Simulation summary

AlB2-type tantalum diboride; LDA; density of states within about 0.4 eV of the Fermi level 0.312 states/eV per atom
Hf3Zr2Sn (space group Pmm2, orthorhombic); PBEsol; density of states within about 0.4 eV of the Fermi level 0.942 states/eV per atom
CuMnSb (space group I-4m2), neutral Cu-on-Sb antisite, 24-atom cell; PBEsol; density of states within about 0.4 eV of the Fermi level 0.425 states/eV per atom; spin polarisation near the Fermi level -8.29 %; net spin moment of the cell 0.438 μB; largest spin moment on one atom 3.860 μB
GaAlNAs (space group P3m1, trigonal), neutral Ga_Al center, 36 atoms per supercell; r²SCAN (remark: doubtful); density of states within about 0.4 eV of the Fermi level 0.093 states/eV per atom
Hf2TaNbN4 (space group P3m1, trigonal), Zr_Ta center, 1/4 substitution; PBE; density of states within about 0.4 eV of the Fermi level 0.293 states/eV per atom
NbWMo2S8 (space group P-6m2, hexagonal); LDA; density of states within about 0.4 eV of the Fermi level 0.185 states/eV per atom
NbWS3Se (space group P3m1, trigonal); PBE+D3(BJ); density of states within about 0.4 eV of the Fermi level 0.383 states/eV per atom
Ti3CN2 (space group P-3m1, trigonal); PBEsol; density of states within about 0.4 eV of the Fermi level 0.353 states/eV per atom
Ta2AsP (space group Imm2), Se substituting for P, 1 in 9; rev-vdW-DF2 (remark: doubtful: the average over energy may be far from the value at the Fermi level itself, and can even change the other way); density of states within about 0.4 eV of the Fermi level 0.213 states/eV per atom
PtAu (space group P4/mmm, tetragonal); r²SCAN; density of states within about 0.4 eV of the Fermi level 0.713 states/eV per atom
PtPd5Si3 (space group Amm2); PBE; density of states within about 0.4 eV of the Fermi level 0.217 states/eV per atom
Fe3Ni2 (space group P4/mmm, tetragonal), Pt_Ni center (site 2 of 2), with 12.5% platinum; PBE; density of states within about 0.4 eV of the Fermi level 0.833 states/eV per atom; spin polarisation near the Fermi level -40.41 %; net spin moment of the cell 36.22 μB; largest spin moment on one atom 2.699 μB
Hf3Zr2C5 (space group R-3m), N substituting for C (next to 6 Zr), 20% N; PBEsol; density of states within about 0.4 eV of the Fermi level 0.166 states/eV per atom
PdGa5 (space group I4/mcm, tetragonal); PBEsol (remark: doubtful); density of states within about 0.4 eV of the Fermi level 0.242 states/eV per atom
cobalt metastannate (CoSnO3) (space group R-3, rhombohedral); PBE; density of states within about 0.4 eV of the Fermi level 0.328 states/eV per atom; spin polarisation near the Fermi level -97.45 %; largest spin moment on one atom 2.483 μB
tungsten hemiboride (W2B) (space group I4/mcm, tetragonal), biaxially strained by -2% in the (001) plane; TPSS; density of states within about 0.4 eV of the Fermi level 0.527 states/eV per atom